Calculated properties

hydroxylated alpha-Al2O3(0001) (15.3 bridging OH/nm²), one impact of a neutral 25 eV Ar atom, along the normal, straight-in line passing 1.44 Å from H (z = +0.8 Å) and 0.95 Å from O (z = 0), z from the top, slab at 0 K
functional: r2SCAN molecular dynamics
remark: not checked against measurements; one trajectory, not a mean
exit angle of the reflected Ar (from the normal): 5 degrees
scattering angle of the reflected Ar (from its incident direction): 175 degrees

β-Si3N4(0001) with 6.0 NH2 and 6.0 NH per nm², after 4.0 exchanges per nm² of NH2 for Cl, one impact of a neutral 25 eV Ar atom, incident along the normal, aimed at a point 0.1 Å from the highest Si atom, on a line that passes 0.53 Å from H 0.8 Å above the top and 0.93 Å from N at the top, slab at 0 K
functional: r2SCAN molecular dynamics
remark: not checked against measurements; one trajectory, not a mean
exit angle of the reflected Ar (from the normal): 21 degrees
scattering angle of the reflected Ar (from its incident direction): 159 degrees

α-cristobalite SiO2(101) with 2.4 OSiMe3 and 2.4 OH per nm², one impact of a neutral 25 eV Ar atom, incident along the normal, on a line that passes 1.79 Å from H 0.4 Å above the top and 1.19 Å from H 0.1 Å below the top, slab at 0 K
functional: r2SCAN molecular dynamics
remark: not checked against measurements; one trajectory, not a mean
exit angle of the reflected Ar (from the normal): 5 degrees
scattering angle of the reflected Ar (from its incident direction): 175 degrees